First-principles data

Calculations on FeSbV (P6_3/mmc, hexagonal) (+3% uniaxial deformation along [1-100]) with WC (remark: doubtful) yield a magnetic moment of 0.00 μB/atom.
With r2SCAN+SOC, we obtain for K3NaN4I2 (Cm) a density of states within about 0.2 eV of the Fermi level of 0.606 states/eV per atom.